Simulation summary

overlayer of Al$_2$O$_3$ on (001)-oriented In$_{0.5}$Ga$_{0.5}$As terminated by arsenic atoms, As atom (bonded to 2 Ga at 2.48 Å and 2 In at 2.63 to 2.70 Å; 3.6 Å from the defect's centre; 4.0 Å into the In0.5Ga0.5As from the interface) at O on As's site with added H (charge 0; 4.4 Å into the In0.5Ga0.5As from the interface) in a stack | PBEsol ΔSCF on HSE06 geometries (remark: atoms' shifts narrowly missed their lab check; one small model of the interface; the alloy is an ordered stand-in) | As 3d binding energy minus its average over interior sites of the In$_{0.5}$Ga$_{0.5}$As without the defect 0.00 eV | initial-state term of the As 3d XPS chemical shift, measured from the mean peak position within the In$_{0.5}$Ga$_{0.5}$As layer of the defect-free model -0.01 eV | As 3d core-level shift due to final-state screening, measured from the interior average of the In$_{0.5}$Ga$_{0.5}$As with the defect absent 0.01 eV
amorphous indium-gallium oxide (1:5 In:Ga), Ga atom (bonded to 4 O; 2.46 Å from the defect) at interstitial H (charge +1; as a hydroxyl; nearest metals Ga at 2.5 Å, Ga at 2.5 Å, Ga at 2.7 Å, Ga at 2.8 Å and Ga at 3.1 Å) | r2SCAN (remark: such values missed their lab check; a learned potential made the glass) | ⁷¹Ga quadrupolar coupling constant C_Q -16.7 MHz | quadrupolar asymmetry 0.86
SiH$_2$Cl$_2$/wz-ZnO(10$\bar{1}$0) (clean), intact molecule, surface coverage 0.75 nm^-2 | ωB97M-V//r2SCAN+rVV10 (remark: not checked against measurements; partly dissociated, with a bond stretched by over 18%; a bond of the surface opens) | adsorption energy (negative if bound) -2.82 eV
pristine W(110), intact adsorbed BuOH, adsorbed at an areal density of 0.88/nm² | r2SCAN on r2SCAN+rVV10 geometries | work function after adsorption 3.83 eV
aqueous-phase Si–O bond scission in the SiO$_2$ cluster model Si(OSiH$_3$)$_2$F-OSiH$_3$ by HF in the presence of HCl, associative route in 1 M pre-associated etchant with 3 extra explicit solvent waters | r2SCAN-D4/SMD//B3LYP-D4 (remark: this method missed its lab check) | G$_{rel}$ of the reactant complex (RC) at 25 °C, with the infinitely separated reactants set to zero 29.9 kJ/mol | G$_{rel}$ of the Si–F bond-forming, H-transfer transition state TS1 (25 °C, zero at separated reactants) 61.7 kJ/mol | ΔG(INT1, adduct) at 25 °C relative to separated reactants 45.4 kJ/mol | ΔG(separated reactants → TS2) at 25 °C (H transfer) 48.4 kJ/mol | free energy of intermediate 2 (an adduct) with respect to the isolated reactants at 25 °C 49.5 kJ/mol | free energy of the product complex with respect to the isolated reactants at 25 °C 31.9 kJ/mol
purple plague (AuAl$_2$) | RPBE (remark: not checked against measurements) | (ħω_p)² 56.9 eV²
gaseous GeCl(OH), name: chloro(hydroxo)germanium | binary-encounter-Bethe (BEB) theory on Hartree-Fock orbitals with an ωB97M-V threshold (remark: not checked against measurements) | maximum total electron-impact ionization cross section 7.94 Å² | electron energy at the ionization cross section maximum 72 eV
methylated amorphous SiO2 (a model of SiOCH), with 2.8 Si-CH3 and 1.4 OH per nm², reaction [C4H9O3P]H* + MoO2Cl2 → [C4H9O3P]MoO2Cl* + HCl at a full inhibitor layer of butylphosphonic acid (bound by BuPO3H2 + OH* → PC4H10O3* + H2O; 0.7 per nm²), 1.45 nm² cell, gas at 10 Pa | transition-state theory on ωB97M-V//r2SCAN+rVV10 (remark: not checked against measurements; from a constrained structure, not a true saddle; one patch of a glass that a learned potential made; the constraint may raise the top; the slab may have a lower form; with estimated vibrations) | Arrhenius activation energy for reaction from the adsorbed state (400 °C) 0.65 eV | decadic logarithm of the rate coefficient in s⁻¹ for reaction out of the adsorbed state at 400 °C 8.4 | log10 of the reactive uptake coefficient at 400 °C -3.1